Calculated properties

Task: estimate the one-shot HSE06 on r2SCAN+rVV10 orbitals and geometries result for an unsupported 6-cation-layer (100) slab cleaved from ferroelectric o-HfO2 (Pca21) (polar axis c, with 1 H2O taken up on each face per 25 Å² cell) (remark: not checked against measurements; sensitive to the arrangement of H).
Answer: ionisation energy minus that of the adsorbate-free film (taken from the bulk valence band edge, mean of both sides) -0.82 eV

Q: What does HSE06 on r2SCAN geometries give for an O atom (bonded to 2 In and 2 Zn; 3.36 Å from the defect) at an O vacancy holding one H (charge -1; as H on metal; the missing O was bonded to 1 Ga and 2 Zn; nearest metals Ga at 1.8 Å, Zn at 2.0 Å, Zn at 2.6 Å, Zn at 3.2 Å and Zn at 3.7 Å) in a-In–Ga–Zn–O with cation ratio In:Ga:Zn = 1:1:2 (remark: such values missed their lab check; a learned potential made the glass; it may ionize in a larger cell; metals trap two of the electrons, and in HSE06 such forms are almost never as stable as charge +1; includes a lasting rearrangement of the glass)?
A: The ¹⁷O quadrupolar coupling constant C_Q is 2.47 MHz.

Task: estimate the DFT-HSE06 result for defect complex of an oxygen vacancy and an added hydrogen atom near the a-Al2O3/a-InGaZnO4 heterointerface (1.4 Å into the amorphous Al2O3 from interface 2) (remark: one site in one model; one charge is only metastable; the passivant doesn't stay bonded at the defect; includes a wider rearrangement of the stack; its depth differs with its charge; this method missed its lab check).
Answer: thermodynamic charge-state transition energy (+3/+1) measured from the valence band top of amorphous InGaZnO4 2.78 eV

Task: estimate the LAK on r2SCAN geometries result for an O atom (bonded to 3 In; 3.32 Å from the defect) at an O vacancy holding one H (charge -1; as H on metal; the missing O was bonded to 4 In; nearest metals In at 1.7 Å, In at 1.9 Å, In at 2.2 Å, In at 3.1 Å and In at 3.7 Å) in a-In–Ga–Zn–O with cation ratio In:Ga:Zn = 10:1:1 (remark: such values missed their lab check; a learned potential made the glass; it may ionize in a larger cell; metals trap two of the electrons, and in HSE06 such forms are almost never as stable as charge +1).
Answer: ¹⁷O quadrupolar coupling constant C_Q 4.56 MHz

Task: estimate the PBE0-D3(BJ) result for the gas-phase reaction HfCl2(NH2)2 → HfCl2(NH2) + NH2 (remark: not checked against measurements).
Answer: enthalpy of bond dissociation at 298 K 431.2 kJ/mol and entropy change of the reaction at 298 K and 1 bar 154 J/(mol K)

Task: estimate the rev-vdW-DF2 result for an adlayer of acac on Al-terminated RuAl(100) (1.61 nm² cell, acac: acetylacetonate) (remark: not checked against measurements; a forced packing, past saturation).
Answer: average formation energy ΔE_form per adsorbed species at 5.6 adsorbates/nm², with gaseous CH4, H2O and H2 as references 4.49 eV

Q: What does r2SCAN+rVV10 give for the reaction P-O + HF → P-F + H-O of one molecule with one P-O bond in P-doped silica glass (PSG, atomic P/Si = 1/8, Si32P4O74 supercell) (at one 1.57 Å bond picked as typical, with the attacked P bonded to 4 O, and the leaving O to 1 P and 1 Si at an angle of 132° to the bond, at the transition state) (remark: the glass is a bond-switching model; other bonds change too; the highest of 2 saddles; the H passes by way of another atom; a higher saddle may lie on the way)?
A: The Bader atomic charge Q of the attacked phosphorus centre is 3.77 e, the Bader charge q(O) of the leaving atom is -1.49 e, the q_Bader(F of the molecule) is -0.82 e and the QTAIM charge of the transferred H atom is 0.66 e.

Task: estimate the harmonic transition-state theory on RPBE//rev-vdW-DF2 result for the reaction Mo((CH3)3CN)2(N(CH3)2)2* → Mo((CH3)3CN)2(CH3NCH2)(N(CH3)2)* + H* on Mo(110) precovered with 9.1 NH per nm² (1.75 nm² cell) (remark: the layer rearranges into a higher form than its reference, and a lower one may exist; may be too fast, as any rise to the separated fragments isn't counted).
Answer: log10(sr) at 300 °C, with sr the reactive sticking coefficient without blocking by the layer -56.9

Task: estimate the transition-state theory on ωB97M(2)//PBE0-D3(BJ) result for the gas-phase reaction Sb(NMe2)3 + NH3 → Sb(NH2)(NMe2)2 + HNMe2 (remark: not checked against measurements; the barrier from the reactants' complex may be much higher).
Answer: log10 of the pseudo-first-order rate constant in s⁻¹ at 100 Pa of co-reactant and 200 °C -6.7, log10 of the pseudo-first-order rate constant in s⁻¹ at 100 Pa of co-reactant and 300 °C -5.1 and log10 of the pseudo-first-order rate constant in s⁻¹ at 100 Pa of co-reactant and 400 °C -4.0

Task: estimate the PBEsol on r2SCAN+rVV10 geometries result for a free-standing (001) film of 2 cation layers cut from α-PbO2-type (Pbcn) TiO2 (indexed on a 4.5 × 5.5 × 4.9 Å cell, bare) (remark: not checked against measurements; the film left that phase as it relaxed, and what it became depends on the search; these methods wrongly put other TiO2 phases below rutile).
Answer: formation energy from the bulk rutile polymorph (P42/mnm) 777.2 meV per cation

Q: What does RPBE//rev-vdW-DF2 give for CH2CHC* ⟶ CHCHC* + H* at the Si-terminated (011) facet of IrSi (lattice constants b < a < c) (remark: not checked against measurements)?
A: The energy change of the surface reaction, each species adsorbed on its own is 0.27 eV.

Task: estimate the RPBE//rev-vdW-DF2 result for H atom transfer from adsorbed SiH3 to the Si-terminated C54-TiSi2(111) surface, leaving SiH2* (remark: not checked against measurements).
Answer: energy change of the surface reaction, each species adsorbed on its own -0.12 eV